We ran PET-MAD-S 1.6+D3(BJ) (machine-learned potential) on a freestanding sheet of GaS (two layers, turned 180°, S over Ga) and found that its interlayer binding energy of the bilayer is 0.304 J/m². We ran PBEsol on Ta2SnSiC4 (P3m1) (3 + 3 superlattice) and found that its heat of formation is 0.36 eV per atom. We ran PBEsol on Ag2InSn (P2/m) (1 + 1 superlattice) and found that its crystallographic density D_x is 9.049 g/cm³, its mean nearest-neighbor separation is 2.919 Å, its length of lattice vector a is 4.860 Å, its lattice parameter b is 3.268 Å, its lattice parameter c is 5.634 Å and its β (conventional cell) is 112.8 °. When a sheet of SnSTe is calculated with r2SCAN+rVV10, the heat of formation is -0.20 eV per atom.